r2SCAN meta-GGA predicts that Al₄InBa₂Ge₃ in P4̄m2 has an abs(CQ) for In of 220 MHz and a position of the highest-frequency peak in the indium NQR spectrum of 36.7 MHz.

r2SCAN meta-GGA gives Al₅CuNi₂Ti₂ in P4/mbm an imaginary part of the interband dielectric function at 3 eV of 17 and an imaginary part of the interband dielectric function at 5 eV of 9.9.

r2SCAN meta-GGA predicts that Cu2CrSiS4 in I-42m has an electron density-of-states effective mass of 2.1 m₀, a conduction band effective density of states Nc at 300 K of 7.5e+19 per cm³, a ΔE to next CB (same spin) of 1.49 eV, a valence-band hole effective mass of 0.69 m₀, a hole density-of-states effective mass of 0.90 m₀ and an effective density of states in the valence band at 300 K of 2.1e+19 per cm³.

r2SCAN meta-GGA predicts that W₂InTlO₈ in C2/c has an electric field gradient Vzz at W of 20.5 ×10²¹ V/m² and an EFG asymmetry parameter η at the W site of 0.72.